Ra4Cu2Sc2O9 [Fmmm]
functional: r2SCAN+U
mean Bader basin volume (Ra): 27.0 Å³
mean Bader basin volume (Cu): 16.1 Å³
mean Bader basin volume (Sc): 8.4 Å³
mean Bader basin volume (O): 14.1 Å³

Th2FeB10 [Pbam]
functional: r2SCAN
mean Bader basin volume (Th): 19.2 Å³
mean Bader basin volume (Fe): 10.5 Å³
mean Bader basin volume (B): 8.3 Å³

Cs2 F7 Ir1 [No. 15]
functional: r2SCAN
mean Bader basin volume (Cs): 34.8 Å³
mean Bader basin volume (Ir): 10.5 Å³
mean Bader basin volume (F): 14.7 Å³

Al1 S8 Ta4 [No. 194]
functional: r2SCAN
mean Bader basin volume (Al): 4.7 Å³
mean Bader basin volume (Ta): 13.2 Å³
mean Bader basin volume (S): 21.9 Å³

LaYSc2 [Fm-3m]
functional: r2SCAN
mean Bader basin volume (La): 32.2 Å³
mean Bader basin volume (Y): 24.5 Å³
mean Bader basin volume (Sc): 31.4 Å³

Ag2 Al1 Zn1 [No. 123]
functional: r2SCAN
mean Bader basin volume (Ag): 19.7 Å³
mean Bader basin volume (Zn): 13.1 Å³
mean Bader basin volume (Al): 10.4 Å³

Cu1 In3 Na4 O8 [No. 12]
functional: r2SCAN
mean Bader basin volume (Na): 8.1 Å³
mean Bader basin volume (Cu): 9.2 Å³
mean Bader basin volume (In): 11.9 Å³
mean Bader basin volume (O): 14.6 Å³

Ga1 Mg3 Sn2 [No. 65]
functional: r2SCAN
mean Bader basin volume (Mg): 7.5 Å³
mean Bader basin volume (Ga): 29.5 Å³
mean Bader basin volume (Sn): 39.5 Å³

NdCu2Ge2 [I4/mmm]
functional: r2SCAN
mean Bader basin volume (Nd): 19.6 Å³
mean Bader basin volume (Cu): 14.3 Å³
mean Bader basin volume (Ge): 19.5 Å³

KRu4O8 [I4/m]
functional: r2SCAN
mean Bader basin volume (K): 18.3 Å³
mean Bader basin volume (Ru): 11.1 Å³
mean Bader basin volume (O): 11.4 Å³

Ga3 Pt2 Y2 [No. 12]
functional: r2SCAN
mean Bader basin volume (Y): 15.3 Å³
mean Bader basin volume (Pt): 25.5 Å³
mean Bader basin volume (Ga): 17.1 Å³

perovskite YGaO<sub>3</sub>
functional: r2SCAN
mean Bader basin volume (Y): 11.9 Å³
mean Bader basin volume (Ga): 6.8 Å³
mean Bader basin volume (O): 12.1 Å³